formula, space group, system, method, result
intermetallic Pd9NiIn2, #123, -, mBEEF, net magnetic moment μ 0.2 Bohr magnetons per atom
LaFCl2, #160, +1% strain applied along the [1-100] axis, rev-vdW-DF2, atomic volume 24 Å3/atom